Computed values

## Na<sub>5</sub>V<sub>3</sub>F<sub>12</sub> (space group P-62m)
r2SCAN+U results
calculated band gap of the insulating spin channel: 7.94 eV